DFT results

Crystal, System, Theory, Remark, Thermochemical reaction threshold ΔE(0 K) [eV]
gas-phase dissociative electron attachment e⁻ + MoCl(NCMe)2 → MoCl(NCMe)⁻ + MeCN, NCMe: acetonitrile, r2SCAN-D4//ωB97X-D3(BJ), not checked against measurements, -0.57
electron-induced dipolar dissociation of gaseous HfH₂Cl into H⁻ and HfHCl⁺, -, PBE0-D3(BJ)//ωB97X-D3(BJ), not checked against measurements, 9.65